Within optB88-vdW//r2SCAN+rVV10, the reaction [C6H6N]* + TiBr4 → Br* + [C6H6N]TiBr3 at a full inhibitor layer of aniline (bound by aniline → C6H6N* + ½ H2; 5.4 per nm²), less one molecule per cell, on pristine Cu(111) (A = 1.48 nm² per cell) (remark: not checked against measurements; a lower path may exist; from a constrained structure, not a true saddle; the top may be a constrained point on the way into the layer) is found to have a transition-state energy relative to the separated reactants of 1.02 eV and a surface reaction barrier starting from the adsorbed state of 1.61 eV.

Within optB88-vdW//r2SCAN+rVV10, the reaction Hf(NMe2)4 → C8H23HfN4* + H* (by C-H scission; Hf(NMe2)4 = tetrakis(dimethylamido)hafnium) at a full inhibitor layer of CF3C2H4SH (bound by CF3C2H4SH → C3H4SF3* + ½ H2; 6.1 per nm²) on pristine W(110) (A = 1.48 nm² per cell) (remark: not checked against measurements; from a constrained structure, not a true saddle) is found to have a transition-state energy relative to the separated reactants of 7.47 eV, a surface reaction barrier starting from the adsorbed state of 8.30 eV and a transition-state energy difference between the inhibited and uninhibited surfaces (inhibited − uninhibited, each at its best site) of 10.40 eV.

Within r2SCAN+rVV10, the reaction butanal → C4H7O* + H* (by C-H scission, with the H going to the surface's N) on distorted cubic TaN(100), bare (A = 1.54 nm² per cell) (remark: this method missed its lab check on barriers; its electronic state is in doubt; the ideal slab's distortion is peculiar to this cell) is found to have a transition-state energy relative to the separated reactants of -1.70 eV.

Within rev-vdW-DF2//r2SCAN+rVV10, the reaction Ru(tmm)(CO)3 → Ru(tmm)(CO)2* + CO* (Ru(tmm)(CO)3 = tricarbonyl(trimethylenemethane)ruthenium) at a full inhibitor layer of (3-aminopropyl)triethoxysilane (bound by APTES → SiC9H22NO3* + ½ H2; 1.3 per nm²) on pristine Ru(0001) (A = 1.57 nm² per cell) (remark: not checked against measurements; the inhibitors move aside, over an unknown barrier; the top may be a constrained point on the way into the layer) is found to have a transition-state energy relative to the separated reactants of -0.02 eV and a transition-state energy difference between the inhibited and uninhibited surfaces (inhibited − uninhibited, each at its best site) of 3.31 eV.

The reaction Ru(EtCp)2 → C14H17Ru* + H* (by C-H scission, on the surface's metal atoms; Ru(EtCp)2 = bis(ethylcyclopentadienyl)ruthenium) at a full inhibitor layer of (dimethylamino)dimethyl(octyl)silane (bound by SiMe2(nOct)(NMe2) → SiC12H28N* + ½ H2; 1.1 per nm²), less one molecule per cell, on clean TiN(100) surface (A = 1.78 nm² per cell) was studied in r2SCAN+rVV10 (remark: not checked against measurements; its electronic state is in doubt), where its transition-state energy relative to the separated reactants equals 0.31 eV, its surface reaction barrier starting from the adsorbed state equals 1.59 eV and its transition-state energy difference between the inhibited and uninhibited surfaces (inhibited − uninhibited, each at its best site) equals -0.02 eV.

The reaction O-[C3H9Si]* + Ru(EtCp)2 → O-Ru(EtCp)* + [C3H9Si]EtCp (Ru(EtCp)2 = bis(ethylcyclopentadienyl)ruthenium) at a full inhibitor layer of (dimethylamino)trimethylsilane (bound by SiMe3(NMe2) + H* → SiC3H9* + C2H7N; 2.8 per nm²), less one molecule per cell, on native oxide of Co metal (wurtzite CoO(0001) model, 5.7 bridging OH groups per nm²) (A = 1.40 nm² per cell) was studied in optB88-vdW//r2SCAN+rVV10 (remark: not checked against measurements; a higher saddle may lie on the way; from a constrained structure, not a true saddle; this method nearly closes the oxide's gap), where its transition-state energy relative to the separated reactants equals 2.68 eV and its surface reaction barrier starting from the adsorbed state equals 3.87 eV.

The reaction [C6H6N]* + GaMe3 → Me* + [C6H6N]GaMe2 (GaMe3 = trimethylgallium) at a full inhibitor layer of aniline (bound by aniline + OH* → C6H6N* + H2O; 4.2 per nm²), less one molecule per cell, on amorphous HfO2 with 6.7 OH/nm² (A = 1.19 nm² per cell) was studied in HSE06-D3(BJ)//r2SCAN+rVV10 (remark: not checked against measurements; from a constrained structure, not a true saddle; one patch of a glass that a learned potential made; the products lie above the transition state), where its transition-state energy relative to the separated reactants equals 0.56 eV.

The reaction [C4H9S]* + MoO2Cl2 → Cl* + [C4H9S]MoO2Cl at a full inhibitor layer of butanethiol (bound by BuSH + NH2* → C4H9S* + NH3; 3.4 per nm²), less one molecule per cell, on Si(100)-(2×1) surface with one NH2 and one H per dimer and all NH2 groups aligned on one side of the row (A = 1.18 nm² per cell) was studied in r2SCAN+rVV10 (remark: not checked against measurements), where its transition-state energy relative to the separated reactants equals 0.07 eV, its surface reaction barrier starting from the adsorbed state equals 1.24 eV, its adsorbed-product state energy with respect to the isolated reactants equals -0.76 eV and its reaction energy between isolated reactants and isolated products equals 0.20 eV.